Simulation summary

UBN (Cmcm, #63) was studied in r²SCAN, where its ρ × λ (worst axis) equals 131 ×10⁻¹⁶ Ω m². Within r²SCAN, ScRuIrIn (Pmmm, #47) is found to have a ρ × λ (worst axis) of 13.6 ×10⁻¹⁶ Ω m². Ca$_3$Au$_3$Ge (C2/m, #12) was studied in r²SCAN, where its ρ × λ (worst axis) equals 69.1 ×10⁻¹⁶ Ω m². Ba$_2$Sr$_5$Bi$_3$O$_2$ (I4/mmm, #139) was studied in r2SCAN+rVV10, where its ρ × λ (worst axis) equals 319 ×10⁻¹⁶ Ω m² and its degree of spin polarization of the current equals 39 %. Within r²SCAN, Y$_3$ZnGa$_3$Sn$_2$ (P$\bar{6}$2m, #189) is found to have a ρ × λ (worst axis) of 27.8 ×10⁻¹⁶ Ω m². La3Ni7Ga2 (R-3m) was studied in r²SCAN, where its ρ × λ (worst axis) equals 30.6 ×10⁻¹⁶ Ω m². Within r²SCAN, MgSi (P$\bar{1}$, #2) is found to have a ρ × λ (worst axis) of 35.8 ×10⁻¹⁶ Ω m². Within r²SCAN, CaCo4Si6 (I-42m) is found to have a ρ × λ (worst axis) of 54.6 ×10⁻¹⁶ Ω m². LaSnTe (P4/nmm, #129) was studied in r2SCAN+rVV10, where its ρ × λ (worst axis) equals 40.8 ×10⁻¹⁶ Ω m². Pd6Pt5Sn (Cmmm) was studied in r²SCAN, where its ρ × λ (worst axis) equals 9.68 ×10⁻¹⁶ Ω m². Within r²SCAN, LaZnSn (P$\bar{6}$m2, #187) is found to have a ρ × λ (worst axis) of 98.2 ×10⁻¹⁶ Ω m². VCrNiIr (Pmmm, #47) was studied in r²SCAN, where its ρ × λ (worst axis) equals 9.45 ×10⁻¹⁶ Ω m² and its degree of spin polarization of the current equals -14 %. Within r²SCAN, Pt$_9$Al$_2$Sn (P4/mmm, #123) is found to have a ρ × λ (worst axis) of 31.1 ×10⁻¹⁶ Ω m². HfZrCuSi4 (Cmcm) was studied in r²SCAN, where its ρ × λ (worst axis) equals 57.5 ×10⁻¹⁶ Ω m². Within r²SCAN, ZrPd$_2$Zn$_3$ (P6/mmm, #191) is found to have a ρ × λ (worst axis) of 15.1 ×10⁻¹⁶ Ω m². Within r²SCAN, Y$_5$Sn$_{13}$ (Immm, #71) is found to have a ρ × λ (worst axis) of 70.5 ×10⁻¹⁶ Ω m². Within r²SCAN, Lu$_3$Ir$_2$Hg (P4/mmm, #123) is found to have a ρ × λ (worst axis) of 17.6 ×10⁻¹⁶ Ω m². Within r²SCAN, Ta$_2$W$_3$Mo$_2$ (C2/m, #12) is found to have a ρ × λ (worst axis) of 9.97 ×10⁻¹⁶ Ω m². Within r²SCAN, Ag$_2$GaSn (P2$_1$/m, #11) is found to have a ρ × λ (worst axis) of 15.9 ×10⁻¹⁶ Ω m². Within r2SCAN+rVV10, Ba$_2$Rh$_2$Ga (R$\bar{3}$m, #166) is found to have a ρ × λ (worst axis) of 91.1 ×10⁻¹⁶ Ω m² and a degree of spin polarization of the current of 14 %. Within r²SCAN, CaPd$_3$Si$_2$ (P6/mmm, #191) is found to have a ρ × λ (worst axis) of 18.1 ×10⁻¹⁶ Ω m². Ca$_3$Ni$_3$Ge (Cmcm, #63) was studied in r²SCAN, where its ρ × λ (worst axis) equals 35.1 ×10⁻¹⁶ Ω m². TiCuSi$_2$ (I4/mmm, #139) was studied in r²SCAN, where its ρ × λ (worst axis) equals 23.5 ×10⁻¹⁶ Ω m². Th$_2$Fe$_{17}$ (R$\bar{3}$m, #166) was studied in r²SCAN, where its ρ × λ (worst axis) equals 23.1 ×10⁻¹⁶ Ω m² and its degree of spin polarization of the current equals 69 %. Within r²SCAN, La$_8$N$_5$ (C2/m, #12) is found to have a ρ × λ (worst axis) of 49.8 ×10⁻¹⁶ Ω m². Ca3Ir2Ga3 (Pnma) was studied in r²SCAN, where its ρ × λ (worst axis) equals 76.9 ×10⁻¹⁶ Ω m². LaScHfIr$_2$ (I$\bar{4}$m2, #119) was studied in r²SCAN, where its ρ × λ (worst axis) equals 29.5 ×10⁻¹⁶ Ω m². Within r²SCAN, Mg$_2$Ag$_5$Ga$_4$ (Immm, #71) is found to have a ρ × λ (worst axis) of 18.5 ×10⁻¹⁶ Ω m². ScMgAl (P6$_3$/mmc, #194) was studied in r²SCAN, where its ρ × λ (worst axis) equals 16.8 ×10⁻¹⁶ Ω m². MgCoIn$_2$ (Cmcm, #63) was studied in r²SCAN, where its ρ × λ (worst axis) equals 22.6 ×10⁻¹⁶ Ω m² and its degree of spin polarization of the current equals 73 %. Sr$_2$ScRh$_4$Sb$_3$ (P$\bar{4}$m2, #115) was studied in r²SCAN, where its ρ × λ (worst axis) equals 30.2 ×10⁻¹⁶ Ω m². Within r2SCAN+rVV10, lanthanum antimonide (P4/mmm, #123) is found to have a ρ × λ (worst axis) of 55.8 ×10⁻¹⁶ Ω m².